Crystal & Symmetry & System & Functional & Remark & Result \\
\hline
monoclinic ZrO2 & P2_1/c, No. 14 & diffusion of interstitial Li, q = +1 & DFT (r2SCAN) & - & migration barrier (within the (1 0 0) plane) 1.11 eV; upper bound on the migration barrier (in all three dimensions) 2.39 eV \\
ZnSe & - & diffusion of interstitial Ru, q = 0, unpaired electrons: 2 & hybrid DFT (HSE06) & this method missed its lab check & migration barrier (in all three dimensions) 0.86 eV \\
ordered zinc blende Si0.5Ge0.5 & F-43m, No. 216 & diffusion of interstitial La, q = +3 & hybrid DFT (HSE06) & In r2SCAN, at the highest saddle, a mostly empty level lies below the host's valence edge, so the defect may not quite hold this charge there; At the highest saddle the closed shell isn't the lowest electronic state & migration barrier (in all three dimensions) 1.39 eV \\
β-Ga2O3 & C2/m, No. 12 & diffusion of interstitial Zn, q = +2 & hybrid DFT (HSE06) & - & migration barrier (along [0 1 0]) 0.66 eV \\
hexagonal La2O3 & P-3m1, No. 164 & diffusion of interstitial Al, q = +1 & hybrid DFT (HSE06) & The lowest form's or the saddle's largest moves, in the smaller cell and then in HSE06, add up to over 0.8 Å, so HSE06's value is less sure & migration barrier (within the (0 0 1) plane) 1.05 eV \\
cubic Zn2Ti3O8 & - & diffusion of interstitial Zn, ion charge: 2, path: the easiest & HSE06 on a learned potential's paths & - & migration barrier 2.06 eV \\
monoclinic HfO2 & - & Ta–vacancy pair moving on the Hf sublattice, q = -3 & DFT (r2SCAN) & this method missed its lab check & migration barrier (along [0 0 1]) 3.43 eV \\
Cu2O & - & Ni migration by the interstitial mechanism, cuprite, charge 0 & RPA+ on r²SCAN's orbitals & At the highest saddle the closed shell isn't the lowest electronic state; this method missed its lab check & migration barrier (in all three dimensions) 0.92 eV \\